According to r²SCAN+rVV10, the band of the Si-O stretch of OH bonded to Si (mixed with the motion of the slab's own bonds; the lower in wavenumber of 2 such; 11 modes per cell) on (0001)-oriented SiC (4H polytype) with one OH bonded to each uppermost silicon atom (1.0 nm² cell) (remark: not checked against measurements; an idealized termination) has an IR intensity per cell from the dynamic dipole normal to the surface of 0.0 km/mol.
At the RPBE ΔSCF on r²SCAN+rVV10 geometries level, a surface Ir atom (bonded to 9 Ir, and to N of the adsorbate; 0.2 Å above the adsorbate-free surface's top heavy atom; one of 2 alike) beside intact adsorbed Hf(NMe2)4 on bare Ir(111) (coverage 0.98 per nm²) (remark: its lab check passed, but had no case like this) shows an Ir 4f7/2 core-level binding energy relative to EF (calibrated against one experimental peak) of 60.68 eV and an Ir 4f7/2 binding energy shift relative to the substrate peak of -0.13 eV.
At the rev-vdW-DF2 level, SiCH3 on Si-terminated Mo3Si(110) (remark: this method missed its lab check) shows an E_f [CH4(g)/SiH4(g)/H2(g) reference] of -0.53 eV.
According to HISS + transition-state theory with r²SCAN prefactors, interstitial H2 in low-density a-InGaZnO4 (5.53 g/cm³) (mean over sites beside voids) (remark: a learned potential made the glass; not checked against measurements) has a log₁₀(k/s⁻¹), H2 to M–H + hydroxyl via the lowest barrier, charge state 0, 100 °C of 1.9, a log₁₀(k/s⁻¹), H2 to M–H + hydroxyl via the lowest barrier, charge state 0, 250 °C of 4.6 and a log₁₀(k/s⁻¹), H2 to M–H + hydroxyl via the lowest barrier, charge state 0, 400 °C of 6.1.
According to optB88-vdW//rev-vdW-DF2, CH3CH2CH3 on Si-terminated MnP-type RhSi(011), axes b < a < c (remark: the same calculation in rev-vdW-DF2 missed its lab check on binding energies) has a ΔG_ads (harmonic approximation, 200 °C, 10 Pa) of 0.62 eV, a ΔG_ads (harmonic approximation, 300 °C, 10 Pa) of 0.83 eV and a ΔG_ads (harmonic approximation, 400 °C, 10 Pa) of 1.04 eV.
At the LAK ΔSCF on r²SCAN geometries level, an O atom (bonded to 1 Hf at 2.10 Å and 2 Zr at 2.12 to 2.17 Å; 3.9 Å into the orthorhombic Hf0.5Zr0.5O2 from the electrode's outer plane that the polarization points away from) in a stack of W(001)/Hf0.5Zr0.5O2/W(001) heterostructure with Hf0.5Zr0.5O2 in the orthorhombic phase (remark: atoms' shifts narrowly missed their lab check; one small model of the interface; the shift's zero is unsure by a few tenths of an eV) shows an O 1s core-level shift relative to the mean binding energy in orthorhombic Hf0.5Zr0.5O2 3 to 5.5 Å from the metal of -0.52 eV.
At the r²SCAN level, an In atom (bonded to 5 O; 3.72 Å from the defect) at an O vacancy holding one H (charge -1; as H on metal; the missing O was bonded to 2 In, 1 Ga and 1 Zn; nearest metals Ga at 1.8 Å, In at 1.9 Å, Zn at 2.6 Å, In at 3.0 Å and Ga at 3.6 Å) in non-crystalline In–Ga–Zn oxide with [In]:[Ga]:[Zn] = 1:3:2 (remark: such values missed their lab check, which had only other elements; a learned potential made the glass; it may ionize in a larger cell; metals trap two of the electrons, and in HSE06 such forms are almost never as stable as charge +1) shows a QCC C_Q for In-115 of -294 MHz and an electric-field-gradient (EFG) asymmetry η of 0.78.
According to r²SCAN on r²SCAN+rVV10 geometries, reacted thiophene (rearranged) on bare Ru(0001) slab (coverage 0.99 per nm²) (remark: other products may be lower) has a work function after adsorption of 4.37 eV.
At the RPBE//rev-vdW-DF2 level, CH2C(CH)OH(a) → CHC(CH)OH(a) + H(a) on the Ni(111) facet shows an activation barrier relative to the adsorbed reactant of 0.51 eV.
According to HSE06 (partly with r²SCAN force constants) + T-matrix and Boltzmann transport, interstitial Na (Na_i) in zinc blende Ge0.5Si0.5 (ordered model, charge +1, no free-carrier scattering, 1e20 defects/cm³) (remark: the same calculation in r2SCAN missed its lab check on dopants that give free carriers; the real, disordered material conducts heat much less well) has an average rate of phonon scattering by defects at 0.5 THz of 0.0035 ns⁻¹, an average rate of phonon scattering by defects at 1 THz of 0.062 ns⁻¹, an average rate of phonon scattering by defects at 1.5 THz of 0.37 ns⁻¹, an average rate of phonon scattering by defects at 2 THz of 1.6 ns⁻¹, an average rate of phonon scattering by defects at 3 THz of 33 ns⁻¹ and an average rate of phonon scattering by defects at 4 THz of 71 ns⁻¹.
At the GGA-PBEsol level, perovskite-type SrTiO3 in which magnesium replaces 1 of the strontium atoms in 4 formula units (stress-free, space group Pm, pseudocubic axes a ≤ b ≤ c, single domain at 0 K and fixed strain) (remark: the same calculation in r2SCAN+rVV10 missed its lab check; the cell is polar, so this may be a frozen ferroelectric's response; omits the quantum motion that keeps real SrTiO3 non-polar) shows an average total (electronic + ionic) dielectric constant of 66.6, a static εr (E ∥ a) of 63.2, a static dielectric tensor component εbb of 112 and a zero-frequency relative permittivity for E ∥ c of 24.8.
According to PBE0-D3(BJ)//ωB97X-D3(BJ), the gas-phase proton-transfer reaction WCl6 + HI → WCl5I + HCl (remark: the same calculation in ωB97M-V missed its lab check on transition metals' reaction enthalpies) has a heat of reaction ΔH at 298 K of 5.6 kJ/mol.
At the r²SCAN+rVV10//rev-vdW-DF2 level, the reaction SiH2F* → SiHF* + H* on Si-terminated hexagonal MoSi2(10-11) (remark: the same calculation in rev-vdW-DF2 missed its lab check; the surface itself rearranges; a pose with a barely broken bond is lower) shows an activation barrier relative to the adsorbed reactant of 0.06 eV.
At the r²SCAN+rVV10 level, the reaction H* + H* → H2(g) (recombinative desorption) at two bonded surface atoms (Ga-H and P-H) on In0.5Ga0.5P (110) surface, otherwise clean (1.36 nm² cell) (remark: one random arrangement of the alloy) shows a ΔZPE‡ of -0.10 eV and a difference in zero-point energy between the separated products and the reactant state (products minus reactant) of -0.14 eV.
At the CCSD(T)//ωB97X-D3(BJ) level, the gas-phase dissociative ionization e⁻ + tmeda → CH3NCH2CH2N(CH3)2 + CH3⁺ + 2 e⁻ (parent molecule: tetramethylethylenediamine) shows a thermochemical onset at 0 K of 13.08 eV.
At the GGA-PBEsol level, a 4-atom Bi cluster on Ta(110) (unreacted with the surface) (remark: the same calculation in r2SCAN+rVV10 missed its lab check) shows an energy of the heaped or upright form less the flat-lying form of 4.94 eV.
According to transition-state theory on optB88-vdW//r²SCAN+rVV10, the reaction N-H* + Hf(OiPr)4 → N-Hf(OiPr)3* + iPrOH (Hf(OiPr)4 = tetraisopropoxohafnium) at a full inhibitor layer of acetic acid (bound by AcOH + NH2* → C2H3O2* + NH3; 4.3 per nm²), less one molecule per cell, on a-Si3N4 with an areal density of 4.3 per nm² for NH2 and 4.3 per nm² for NH (1.16 nm² cell, gas at 10 Pa) (remark: not checked against measurements; crowded by its periodic images; its edge-sharing tetrahedra may be unusually reactive; one patch of a glass that a learned potential made; the slab has a lower form; with estimated vibrations) has a log10 of the net rate per site in s⁻¹ at 150 °C, ignoring competing reactions of -0.5, a log10 of the net rate per site in s⁻¹ at 250 °C, ignoring competing reactions of -1.3 and a log10 of the net rate per site in s⁻¹ at 350 °C, ignoring competing reactions of -2.1.
At the r²SCAN-D4//ωB97X-D3(BJ) level, gaseous c-C4H2F6 (name: 1,1,2,2,3,3-hexafluorocyclobutane) (remark: this method's mean absolute error is over its lab check's limit) shows a vertical ionisation energy (VIE) of 11.17 eV.
According to rev-vdW-DF2, NH3(ads) on clean Ag(111) (coverage 0.87 per nm², intact) has a shortest bond from adsorbate N to surface Ag of 2.40 Å.
According to ωB97M-V//PBE0-D3(BJ), the gas-phase reaction Al(iBu)3 → AlH(iBu)2 + Me2C=CH2 (remark: this method missed its lab check; the saddle lies below the separated products) has a single-step enthalpy barrier at 298 K of 106.8 kJ/mol, a GTS − G_reactants at 298 K and 1 bar, single step of 107 kJ/mol, a GTS − G_reactants at 500 K and 1 bar, single step of 105 kJ/mol and a GTS − G_reactants at 700 K and 1 bar, single step of 104 kJ/mol.
According to DD-PBE0 on r²SCAN geometries, an added In atom in a-Si4O5N2 (charge +1, mean over cells) (remark: not checked against measurements; a learned potential made the glass) has a migration barrier over 10 Å from the lowest-energy site of 2.26 eV.
At the HSE06 on r²SCAN geometries level, an O atom (bonded to 3 Ga; 3.27 Å from the defect) (the lower in coupling of 2 such) at interstitial H (charge +1; as a hydroxyl; nearest metals Ga at 2.4 Å, Ga at 2.5 Å, Ga at 2.6 Å, Ga at 2.7 Å and Ga at 3.2 Å) in a-Ga2O3 (remark: such values missed their lab check; a learned potential made the glass) shows a C_Q(¹⁷O) of -2.74 MHz.
According to GGA-PBEsol, half-Heusler MgNiBi (F-43m) (remark: not checked against measurements) has a ρ₀λ product (constant mean free path approximation) of 11.3 ×10⁻¹⁶ Ω m².
At the B2GP-PLYP-D3(BJ)//ωB97X-D3(BJ) level, the gas-phase dissociative electron attachment e⁻ + MgEt(NH2) → Mg(NH2) + C2H5⁻ (remark: not checked against measurements) shows a thermochemical onset at 0 K of 2.69 eV.
According to HSE06, an O vacancy near the interface of monoclinic HfO2(001) on amorphous SiO2 (3.4 Å into the monoclinic HfO2 from interface 1, at a site bonded to 3 Hf) (remark: one site in one model) has a spin-only total magnetic moment of the supercell, charge state -2 of 0.00 μ_B and a shortest Hf···Hf separation across the vacancy, charge state -2 of 3.14 Å.
At the optB88-vdW//rev-vdW-DF2 level, SiH2SiH2* → 2 SiH2* on Si-terminated NiSi2(111) (remark: the same calculation in rev-vdW-DF2 missed its lab check) shows an activation barrier relative to the adsorbed reactant of 1.16 eV.
According to GGA-PBEsol, a rutile cell of 16 TiO2 formula units with substitution of 1 Ca for Ti and 2 F for O (lowest arrangement found, stress-free, space group P1) (remark: not checked against measurements; the rutile cell can't hold a distortion that may lower it) has an ω_min of the optical phonons at Γ (48-atom cell, nonanalytic term excluded) of 56 cm-1 and a Gamma-point frequency of the top optical branch (48-atom cell, nonanalytic term omitted) of 830 cm-1.
At the r²SCAN-D4//ωB97X-D3(BJ) level, the gas-phase dissociation Mo(iPr)Cl5 → MoCl5 + iPr (remark: not checked against measurements) shows a bond dissociation energy at 0 K of 0.45 eV.
At the LAK on r²SCAN geometries level, a Ga atom (bonded to 4 O at 1.80 to 1.86 Å) in a-GaZnO (Ga:Zn = 1:5) (defect-free, quenched sample 1) (remark: such values missed their lab check; a learned potential made the glass) shows a ⁷¹Ga quadrupole coupling constant (C_Q) of 17.9 MHz.
At the harmonic transition-state theory on optB88-vdW//rev-vdW-DF2 level, the elementary step CoH* → Co* + H* on the (110) surface of CoAl with mixed Al/Co termination (remark: the same calculation in rev-vdW-DF2 missed its lab check on barriers; the program warned about an electronic state) shows a base-10 logarithm of the per-site reverse rate constant in s⁻¹ at 300 °C and unit coverages of 9.7.
At the BEEF-vdW on rev-vdW-DF2 geometries level, an ordered monolayer of the thiol C6HF5S (R-SH → RS* + H*, R = pentafluorophenyl, H* on a surface anion) on pristine α-Al2O3(0001) (2.56 molecules per nm², 1 per cell) (remark: not checked against measurements) shows a grafting energy per molecule from the vapour onto the ungrafted surface (favourable when negative) of -1.68 eV.
According to ωB97M-V//ωB97X-D3(BJ), the reaction RuH2(PF3)2⁺(g, rearranged) → RuH(PF3)2⁺(g) + H(g) (remark: not checked against measurements) has a dissociation energy at 0 K of 1.94 eV.